Calculated properties

Calculations on Cl3 Hg1 Rb1 in P4/mmm, No. 123 with DD-r2SCANH with spin-orbit coupling yield a theoretical band gap E_g of 3.9 eV.

Calculations on As1 Co1 P2 in Imm2, No. 44 with r2SCAN+rVV10 yield a formation energy from the elements of -0.4 eV atom⁻¹.

With PBE, we obtain for Na2Mo5O4N5 in P4/mmm an average volume per atom of 12 Å3/atom.

With PBE, we obtain for I2 O3 Pb4 in C222, No. 21 a net spin moment of 0.0 μB/atom.